| compound | system | method | remark | ω_harm (lowest mode of the band) [1/cm] | harmonic wavenumber of the highest mode in the band [1/cm] | band position in the harmonic approximation with the electric vector perpendicular to the surface [1/cm] | band position (harmonic, electric vector parallel to the surface) [1/cm] |
|---|---|---|---|---|---|---|---|
| α-cristobalite SiO2(101) with 4.9 single silanols per nm² | band of the skeletal bend at N bonded to two C, Hf and N (mixed with the skeletal bend at Hf bonded to two Cl, two N and two O; 2 modes per cell) at the reacting site after the step O-HfCl3* + Me2NNH2 → O-HfCl2(NHNMe2)* + HCl (earlier: HfCl4 binds at O-H and loses Cl as HCl), 1.6 nm² cell | r²SCAN+rVV10 | such values missed their lab check in r2SCAN+rVV10; the product may have lower forms | 479 | 487 | 487 | 482 |